Within r2SCAN meta-GGA, Ir2ZnSi (Cmcm) is found to have a lightness (L*) of 75, a CIELAB a* of 1, a color parameter b* of 1 and a CIELAB chroma of 1. Within r2SCAN meta-GGA, Zr4RuRh (P4/mmm) is found to have a stiffness coefficient c11 of 255 GPa, a stiffness coefficient c12 of 95.4 GPa, a stiffness coefficient c13 of 96.7 GPa, a stiffness coefficient c33 of 201 GPa, a stiffness coefficient c44 of 62.0 GPa and a stiffness coefficient c66 of 51.2 GPa.